Calculated properties

Compound & System & Method & Spin population summed over all In atoms [electrons] & Spin population summed over all O atoms [electrons] & Spin population summed over all V atoms [electrons] \\
\hline
bixbyite indium(III) oxide & vanadium on the In site, charge state +1, total spin 1/2, In site with CN = 6 (avg. In–O 2.19 Å), point group ≈ C2 & r²SCAN on HSE06 geometries & 0.02 & -0.03 & 1.00 \\